Computed values

With DFT-PBEsol, we obtain for a thin film exposing the (110) face of BN (~8 Å thick, outermost B replaced by Al) a mean NN distance of 1.597 angstrom, a geometric thickness (center to center of the outermost atoms) of 6.930 angstrom and a distance from a substituent to the closest unsubstituted atom of the slab of 1.805 angstrom.
Calculations on the (11-20) face of Au2InSnBi2 in R3m, no. 160 (film 7.1 angstroms in thickness) with DFT-PBE (remark: doubtful) yield a density of electronic states g(E) within roughly 0.2 eV on either side of the Fermi level of 0.406 states/eV per atom.
Calculations on the (11-20) face of CuPt-ordered In2PAs (film 8.4 angstroms in thickness) with DFT (LDA) (remark: doubtful: it includes the strain energy of another functional's geometry) yield a surface energy γ of 0.7 J/m².
With rev-vdW-DF2, we obtain for In2TeS in Cm (remark: doubtful: the gap is so narrow that the bands may be crossed or inverted) a calculated bandgap energy of 0.1 eV.
With DFT (r2SCAN), we obtain for the (110) face of RuFe2Ni in P4/mmm, no. 123 (film 6.3 angstroms in thickness) (remark: doubtful: it includes the strain energy of another functional's geometry) a surface energy γ of 2.2 J/m².
Calculations on Ga8Se7S in Cm with HSE06@PBE yield a calculated maximum gap around the Fermi energy of 1.617 eV and a calculated energy of the lowest unoccupied state relative to the highest occupied state of 1.617 eV.
Calculations on the (010) face of wolframite-type InTaO4 (film 11.6 angstroms in thickness) with hybrid DFT (HSE06) yield a calculated direct gap Eg,dir of 4.849 eV.
With vdW-DF-cx, we obtain for a neutral W vacancy (V_W) in tungstenite (WS2) in P63/mmc, no. 194 (24-atom supercell, W-rich conditions) (remark: doubtful: it includes the strain energy of another functional's geometry) a defect formation energy of 6.3 eV.